According to G0W0@ωB97X-D3(BJ)//ωB97X-D3(BJ), gaseous NiH(dmamp) (name: (1-dimethylamino-2-methyl-2-propoxo)hydridonickel) (remark: not checked against measurements) has an electron binding energy of occupied level 43, numbered downward from the highest with degenerate levels taken together of 29.8 eV.